Q: What does GGA-PBEsol give for Sc3Au2Ga4 (C2/m)?
A: The formation energy per atom is -0.73 eV per atom.

Task: estimate the GGA-PBEsol result for Ag2ZnAl2S5 (Cm).
Answer: formation energy per atom -0.75 eV per atom

Q: What does DFT-LDA give for WPd6Ga (P4/mmm) (remark: doubtful: it includes the strain energy of another functional's geometry)?
A: The formation energy per atom is -0.27 eV per atom.

Q: What does SCAN+rVV10 give for PbSiN2 (I-42d)?
A: The formation energy per atom is -0.49 eV per atom.

Task: estimate the GGA-PBEsol result for Y6ScInN8 (C2/m).
Answer: formation energy per atom -1.64 eV per atom

Task: estimate the PET-OMAD-S (machine-learned potential) result for Zr2V2B3 (C2/m).
Answer: formation energy per atom -0.34 eV per atom

Task: estimate the PET-MAD-S 1.6 (machine-learned potential) result for Cs2SiS3 (C2/m).
Answer: formation energy per atom -1.37 eV per atom

Task: estimate the PET-MAD-S 1.6 (machine-learned potential) result for Ga3NP2 (P3m1).
Answer: formation energy per atom -0.34 eV per atom

Q: What does LAK give for Ag2CaCl4 (C2/m) (remark: doubtful: it includes the strain energy of another functional's geometry)?
A: The formation energy per atom is -1.66 eV per atom.

Task: estimate the MACE-MPA-0 (machine-learned potential) result for CrNi7 (Fm-3m).
Answer: formation energy per atom 0.03 eV per atom

Measurements on Cu2O (cubic, Pn-3m) find a formation enthalpy of -166.7 kJ/mol (298 K).
Q: What does GGA-PBEsol give for Cu2O (P42/mnm)?
A: The formation energy per atom is -0.20 eV per atom.

Q: What does GGA-PBEsol give for Sc2Rh4CdAl (P4/mmm)?
A: The formation energy per atom is -0.86 eV per atom.

Q: What does LAK give for Na2UF8 (I4/mmm) (remark: doubtful: it includes the strain energy of another functional's geometry)?
A: The formation energy per atom is -3.46 eV per atom.

Task: estimate the OFR2 result for Zr2Ni3 (Cmce).
Answer: formation energy per atom -0.40 eV per atom

Q: What does PET-OMat-S (machine-learned potential) give for YAg5Al2 (I4/mmm)?
A: The formation energy per atom is -0.14 eV per atom.

Task: estimate the GGA-PBEsol result for InAl4AsPSb3 (Cm).
Answer: formation energy per atom -0.21 eV per atom

Q: What does DFT-LDA give for NbMnPtAl (F-43m)?
A: The formation energy per atom is -0.37 eV per atom.

Task: estimate the r2SCAN+rVV10 result for Zr2Pt2Se7Te (P3m1) (remark: doubtful: it includes the strain energy of another functional's geometry).
Answer: formation energy per atom -0.99 eV per atom

Q: What does WC give for Pt3AgCu4 (P2/m) (remark: doubtful: it includes the strain energy of another functional's geometry)?
A: The formation energy per atom is -0.07 eV per atom.

Task: estimate the HSE06 hybrid DFT result for KUCuTe3 (Cmcm) (remark: doubtful: it includes the strain energy of another functional's geometry).
Answer: formation energy per atom -1.08 eV per atom

Q: What does HSE06 hybrid DFT give for CsScSSe (R3m)?
A: The formation energy per atom is -1.82 eV per atom.

Q: What does r2SCAN meta-GGA give for V2CoNi3 (P4/mmm)?
A: The formation energy per atom is -0.12 eV per atom.

Task: estimate the GGA-PBEsol result for PtCu5 (C2/m).
Answer: formation energy per atom -0.06 eV per atom

Task: estimate the HSE06 hybrid DFT result for Pb2CrWO6 (Fm-3m) (remark: doubtful: it includes the strain energy of another functional's geometry).
Answer: formation energy per atom -1.70 eV per atom

Q: What does MACE-MPA-0 (machine-learned potential) give for CrPd9Au2 (I4/mmm) (ordered, space group I4/mmm, 67% unlike pairs)?
A: The formation energy per atom is -0.05 eV per atom.

Q: What does HSE06 hybrid DFT give for Ge5S3Se6Te (P3m1) (remark: doubtful: it includes the strain energy of another functional's geometry)?
A: The formation energy per atom is -0.08 eV per atom.

Task: estimate the r2SCAN+rVV10 result for Ba4W2SO7 (C2/m).
Answer: formation energy per atom -2.47 eV per atom

Q: What does r2SCAN meta-GGA give for MgCd2SeTe2 (Immm)?
A: The formation energy per atom is -0.67 eV per atom.

Q: What does HSE06 hybrid DFT give for Ti3Nb3Au2 (R32) (remark: doubtful: it includes the strain energy of another functional's geometry)?
A: The formation energy per atom is -0.28 eV per atom.

Q: What does MACE-MPA-0+D3(BJ) (machine-learned potential) give for Cd4Zn4Se7Te (P3m1)?
A: The formation energy per atom is -0.56 eV per atom.

Task: estimate the r2SCAN meta-GGA result for NbIrCuAl (P4_2/mmc).
Answer: formation energy per atom -0.40 eV per atom

Task: estimate the r2SCAN meta-GGA result for Ca3V2O7 (I4/mmm).
Answer: formation energy per atom -3.03 eV per atom